Al3B2P5 in I-4m2 / hybrid DFT (HSE06) / theoretical band gap 1.34 eV
Ti2ScN in R3m, on the lattice of Ti2InN / hybrid DFT (HSE06) / theoretical band gap 0.00 eV
FeSbTe in P21/c, +2.25% uniaxial strain parallel to [100] / hybrid DFT (HSE06) / theoretical band gap 0.72 eV
LuB2C2 in P4/mbm / TPSS / theoretical band gap 0.00 eV; vs experimental value: LuB2C2 (phase not stated): band gap = 0 eV (a metal, no gap)
CsInTe2 in Ama2 / hybrid DFT (HSE06) / theoretical band gap 2.31 eV; vs experimental value: CsInTe2 (I4/mcm): band gap = 2.16 eV
nickel zinc oxide Ni3ZnO7 in R-3, (0001)-plane biaxial strain: +2%, cell clamped out of plane / DD-RSH-CAM / theoretical band gap 2.78 eV
SbAl4PAs4 in R3m / DFT (r2SCAN) / theoretical band gap 0.00 eV
Mg-Pd-Au-Zn compound Mg3PdAu5Zn3 in Imm2, +1% uniaxial strain parallel to [100] / HSEsol / theoretical band gap 0.00 eV
Mo3CAs in Cmcm / DFT-LDA / theoretical band gap 0.00 eV
indium chromium oxide In2CrO6 in I-42m, lattice parameters set to In2MoO6 values / r2SCAN0 / theoretical band gap 3.67 eV
LaCuOTe in P4/nmm / hybrid DFT (HSE06) / theoretical band gap 2.24 eV; vs experimental value: band gap = 2.4 eV (indirect)
RuRhCo4 in C2/m / HSE03 / theoretical band gap 0.00 eV
tantalum niobium tungsten carbide Ta3NbW2C3 in P3m1, P3m1-ordered, unlike-pair fraction 12% / HSEsol / theoretical band gap 0.00 eV
C2N2S in Pbca / r2SCAN0 / theoretical band gap 5.93 eV
Ca2Au2Ga3Al in Cm, at 2 GPa / HLE17 / theoretical band gap 0.00 eV
W2S2TeSe in Imm2 / hybrid DFT (HSE06) / theoretical band gap 0.00 eV